| formula | symmetry | system | functional | remark | result |
|---|---|---|---|---|---|
| Nb$_5$TaZr$_2$S$_{12}$ | No. 1 | - | DFT-PBEsol | - | B$_0$ 66 GPa |
| Ag$_2$Cu$_3$Ni | No. 164 | +2% uniaxial deformation along [0001], cell otherwise fixed | EAM (force field) | - | energy difference ΔE with respect to the unstrained lattice 3.347 meV atom⁻¹; axial stress under uniaxial loading (tensile positive) 3.753 GPa |
| InCu$_2$Mg$_3$ | No. 123 | (001) biaxial strain, ε = -0.75% | PBEsol+SOC | - | density of states N(E) averaged over approximately E$_F$ ± 0.2 eV 0.298 states/eV per atom |
| PdNi$_2$S$_4$ | No. 65 | - | DFT-r2SCAN | - | V/N 15.6 Å^3/atom |
| CuPt-type AlInP$_2$ | - | 4 GPa | DFT-PBEsol | - | V/N 21.7 Å^3/atom |
| Li$_2$RbCsTe$_2$ | No. 99 | - | DFT-r2SCAN | without LO-TO splitting | highest phonon wavenumber at q = 0 (without LO–TO splitting) 312 cm-1 |
| TaIrSi | F-43m | -1.5% biaxial strain in the (001) plane | DFT-PBEsol | - | energy difference ΔE with respect to the unstrained lattice 7.010 meV atom⁻¹; average in-plane stress (tensile positive) -4.337 GPa |
| Zn$_2$BeMnO$_4$ | No. 121 | - | CAM-B3LYP | without LO-TO splitting | highest phonon wavenumber at q = 0 (without LO–TO splitting) 656 cm-1 |
| Be$_4$HgSe$_2$Te$_3$ | No. 160 | - | DFT-r2SCAN | - | V/N 22.7 Å^3/atom |
| Zn$_4$Pb$_2$S$_5$Se | No. 160 | - | vdW-DF-cx | - | harmonic mean of the directional hole effective masses 0.592 m₀ |
| AlNbO4 | C2/c | - | PET-OMat-S (machine-learned potential) | - | B$_0$ 207 GPa |
| SrAuAs | P63/mmc | - | PET-OMat-S (machine-learned potential) | - | V/N 25.5 Å^3/atom |
| PdSr$_3$As$_4$ | No. 71 | - | HSE12s | - | V/N 27.2 Å^3/atom |
| Pb$_3$SnF$_4$Br$_4$ | No. 8 | +1.6% uniaxial deformation along [010], cell otherwise fixed | DD-RSH-CAM+SOC | - | computed direct gap E$_g$,dir 3.486 eV |
| GaCuAgIr | No. 216 | - | DFT-PBEsol | - | softest optical mode frequency at q = 0 (negative if unstable) 125.6 cm-1 |
| Zn$_3$Cd$_2$Se$_5$ | No. 44 | - | DFT-PBEsol | - | softest optical mode frequency at q = 0 (negative if unstable) 39.22 cm-1; directionally averaged lattice thermal conductivity κ$_L$ at 300 K 6.147 W/m·K; mean κ$_{lat}$ of the monoisotopic crystal at T = 300 K 6.260 W/m·K |
| TiNbGe | P-62m | - | MS2 | - | V/N 16.2 Å^3/atom |
| ScRbO$_2$ | No. 194 | - | PET-OMAD-S (machine-learned potential) | - | softest optical mode frequency at q = 0 (negative if unstable) 67.85 cm-1 |
| Ba2ZrPbO6 | I4/m | - | DFT (LDA) | - | average electron effective mass 0.38 m₀ |
| Sr$_5$BaSe$_3$Te$_3$ | No. 8 | - | r2SCAN+rVV10 | doubtful | average electron effective mass 0.37 m₀ |
| Ru$_2$HfP$_2$ | No. 139 | - | DFT-r2SCAN | without LO-TO splitting | highest phonon wavenumber at q = 0 (without LO–TO splitting) 549 cm-1 |
| MnFeCaP$_2$ | No. 119 | - | PBEsol+DMFT | - | maximum PM-phase persistent d-shell moment 0.609 μ_B; largest instantaneous d-shell moment m$_{inst}$ 1.951 μ_B; ratio of the quasiparticle effective mass to the band mass 1.556 |
| Mg$_2$CaS$_3$ | No. 164 | - | DFT-r2SCAN | - | a-axis lattice constant 3.792 Å; c-axis lattice parameter 9.305 Å; density ρ 2.649 g/cm^3; mean distance to the closest neighbouring atom 2.654 Å |
| BiCa$_4$Se$_2$I | No. 139 | - | DFT (LDA) | - | V/N 28.3 Å^3/atom |
| ZnPtAgTa | No. 119 | lattice fixed to that of TaRhPtZn | PET-OMat-S (machine-learned potential) | without LO-TO splitting | highest phonon wavenumber at q = 0 (without LO–TO splitting) 206 cm-1 |
| AgYSrSeTe$_2$ | No. 63 | - | DFT-PBEsol | - | harmonic mean of the directional hole effective masses 0.270 m₀; polycrystalline shear modulus in the Voigt-Reuss-Hill approximation 26.39 GPa; VRH-averaged elastic modulus E 66.67 GPa; max. Γ phonon freq. (computed cell) 173.2 cm-1; Poisson's ratio (Hill) 0.263; polycrystalline longitudinal elastic wave velocity v$_l$ 3.638 km/s |
| GaSc$_2$C | No. 160 | lattice fixed to that of Ti$_2$GaC | DFT-HSE06 | - | density of states N(E) averaged over approximately E$_F$ ± 0.2 eV 0.393 states/eV per atom; mean carrier speed at the Fermi energy 4.151 10⁵ m/s |
| Al$_2$Nb$_3$ | No. 127 | - | DFT-PBEsol | - | B$_0$ 167 GPa |
| Ga$_2$ZnCu$_2$Mg | No. 164 | - | BEEF-vdW | - | density of states N(E) averaged over approximately E$_F$ ± 0.2 eV 0.286 states/eV per atom |
| Al$_4$GaP$_5$ | No. 119 | - | DFT-PBEsol | - | V/N 20.4 Å^3/atom |
| α-ThSi2-type lanthanum disilicide | - | - | DFT-HSE06 | without LO-TO splitting | highest phonon wavenumber at q = 0 (without LO–TO splitting) 452 cm-1 |
| Au$_2$MgGeS$_4$ | No. 82 | - | SG4 | doubtful: the gap is so narrow that the bands may be inverted | harmonic mean of the directional hole effective masses 0.212 m₀ |